Computed values

Q: What does PBE+D3(BJ) give for ordered Hf0.5Zr0.5Br4 (space group P2) (constrained to the HfZrCl8 lattice)?
A: The average distance from each atom to its closest neighbor is 2.524 Å and the avg. 1NN shell distance (Br site) is 2.618 Å.

Task: estimate the DFT (PBE) result for Co2AgCu2 (space group R-3m) (biaxially strained by +2.4% in the (0001) plane, cell otherwise fixed).
Answer: average distance from each atom to its closest neighbor 2.544 Å, shortest bond length from Cu to its first coordination sphere 2.584 Å and maximum first-shell Cu–neighbour separation r_max 2.819 Å